Simulation summary

Within DFT (r2SCAN), Zr₂CoH₅ (zirconium cobalt hydride) (space group #87) is found to have a formation energy of -0.46 eV/atom.
GeNiSe (space group #198) was studied in DFT (r2SCAN), where its formation energy equals -0.29 eV/atom.
CsInSn2Se6 (space group P1) was studied in HSEsol, where its formation energy equals -0.69 eV/atom.
TiMoAl6 (space group P4/mmm) was studied in DFT (r2SCAN), where its formation energy equals -0.40 eV/atom.
CuHgI₃ (copper mercury iodide) (space group #20) was studied in r2SCAN+rVV10, where its formation energy equals -0.27 eV/atom.
Within DFT-PBE, bismuth triiodide (space group #62) is found to have a formation energy of -0.46 eV/atom. In experiments on BiI3 (R-3), the formation enthalpy is -150 kJ/mol (298 K).
Within DFT (r2SCAN), F₆NaRb₂Sb (space group #225) is found to have a formation energy of -2.78 eV/atom.
ScThN3 (space group P4/mbm) was studied in DFT (r2SCAN), where its formation energy equals -1.48 eV/atom.